Computed values

formula & system & method & distance between the central Ga and the leaving N [angstrom] & magnitude of the imaginary wavenumber [1/cm] & gallium–chlorine separation along the forming bond [angstrom] & angle between the incoming and leaving groups at the reaction center [deg] \\
\hline
first transition state for Ga–N bond cleavage in GaCl$_{2}$(H$_{2}$O)-NH$_{2}$ (GaN cluster model) by HCl in water & 3 further explicit waters, etchant at 1 mol/L, its parts already together, a path on which the metal first binds the new group; at this point: Ga-Cl forms & B3LYP-D4/C-PCM & 2.045 & 74 & 2.966 & 78 \\